Q: What does a tunnelling model on HSE06 + spin-orbit coupling give for P for Ge in plane 2 (site 3, with 1 Ge and 3 Si as neighbours) at a contact of amorphous Ti0.33(Si,Ge)0.67 on Si0.5Ge0.5, sample 3?
A: The log₁₀(ρc in Ω·cm²) is -9.43.

Q: What does a tunnelling model on HSE06 + spin-orbit coupling give for a-Ti0.33Si0.67/Si interface model 2 with P_Si in plane 3 (site 1, 4 Si in the first shell)?
A: The log₁₀(ρc in Ω·cm²) is -9.37.

Task: estimate the a tunnelling model on HSE06 + spin-orbit coupling result for a-Ni0.50Si0.50/Si interface model 4 with Al_Si in plane 2 (site 3, 4 Si in the first shell).
Answer: log₁₀(ρc in Ω·cm²) -9.29

Task: estimate the a tunnelling model on HSE06 + spin-orbit coupling result for substitutional S on Si site 4 (4 Si neighbours) in plane 5 of the a-Ti0.50(Si,Ge)0.50/Si0.5Ge0.5 interface (wide sample 5).
Answer: log₁₀(ρc in Ω·cm²) -9.19

Task: estimate the a tunnelling model on HSE06 + spin-orbit coupling result for substitutional S on Si site 1, coordinated by 2 Ti and 2 Si, on the film side of the interface between Si and amorphous Ti0.50Si0.50 (wide sample 9).
Answer: log₁₀(ρc in Ω·cm²) -9.12

Task: estimate the a tunnelling model on HSE06 + spin-orbit coupling result for B substituting for Si on the film side of the a-Ti0.33(Si,Ge)0.67/Si0.5Ge0.5 contact (site 7, coordinated to 4 Ti, 2 Ge and 2 Si, sample 4).
Answer: log₁₀(ρc in Ω·cm²) -8.66

Task: estimate the a tunnelling model on HSE06 + spin-orbit coupling result for Ga_Si at the a-Ti0.50(Si,Ge)0.50/Si0.5Ge0.5 interface (wide sample 6, layer 2, site 3, nearest neighbors: 2 Ge, 2 Si).
Answer: log₁₀(ρc in Ω·cm²) -9.15

Task: estimate the a tunnelling model on HSE06 + spin-orbit coupling result for substitutional C on Ge site 24 (7 Ti neighbors) in the amorphous Ti0.50(Si,Ge)0.50 contact layer on Si0.5Ge0.5 (wide sample 6).
Answer: log₁₀(ρc in Ω·cm²) -8.67